Simulation summary

Compound & Case & Theory & Remark & Result \\
\hline
interstitial H near the interface of amorphous HfO2 on amorphous SiO2 & 3.4 Å into the amorphous SiO2 from interface 1, bonded to 1 O at charge +1, bonded to 1 Si at charge -1 & hybrid DFT (HSE06) & one site in one model; a metastable level; this method missed its lab check & E(+1/0) − E$_V$, with E$_V$ of amorphous HfO$_2$ 5.30 eV; CTL (+1/0) depth below the a-HfO$_2$ CBM 0.26 eV; E(+1/0) − E$_V$, with E$_V$ of amorphous SiO$_2$ 6.09 eV; CTL (+1/0) depth below the a-SiO$_2$ CBM 1.39 eV; E(0/-1) − E$_V$, with E$_V$ of amorphous HfO$_2$ 2.06 eV; CTL (0/-1) depth below the a-HfO$_2$ CBM 3.50 eV \\
substrate-free ultrathin film of anatase-type TiO$_2$ (parent space group I41/amd, (101) orientation, 6 cation layers) & 2×1 cell, bare, 1 Hf_Ti per 39 Å² cell, dopants in the middle layers & r²SCAN+rVV10 & not checked against measurements; the k-mesh can miss a band edge & ionization energy (IE) on the side with the higher vacuum energy 7.73 eV; depth of the valence band maximum below the lower of the two surface vacuum levels 7.66 eV; electron affinity of the surface with the higher vacuum level 5.08 eV; lower-vacuum-level-side electron affinity 5.01 eV; calculated band-gap energy (counting any surface states) 2.6 eV \\